First-principles data

PET-OMat-S (machine-learned potential) predicts that ordered PbSe1.25S0.75 (Cm) has a bulk modulus B of 28 GPa.

v2-sregTM predicts that W2CrFe (Fm-3m) (remark: doubtful) has a Fermi velocity averaged over the Fermi surface of 3.258 10⁵ m/s.

HSE gives As1 Nb1 P2 Ta2 (Amm2) (-3% uniaxial deformation along [001], cell otherwise fixed) a computed bandgap energy of 0.0 eV.

HSE predicts that As1 Cl4 F1 Fr2 O1 (I4mm) (uniaxial strain ε = -2.4% along [001]) has a mean atomic volume of 31 A^3/atom.